Simulation summary

We ran r²SCAN+rVV10 on KMn<sub>4</sub>AsSe<sub>3</sub> in Cmcm and found that its formation energy from the elements is -0.88 eV atom⁻¹.
We ran r2SCAN on Th<sub>3</sub>Ni<sub>3</sub>Bi<sub>4</sub> in I-43d and found that its formation energy from the elements is -0.72 eV atom⁻¹.
We ran r²SCAN+U on Y<sub>2</sub>MgFeO<sub>6</sub> in P2<sub>1</sub>/c and found that its formation energy from the elements is -3.02 eV atom⁻¹.
We ran r2SCAN on LaAgSi in P-6m2 and found that its formation energy from the elements is -0.58 eV atom⁻¹.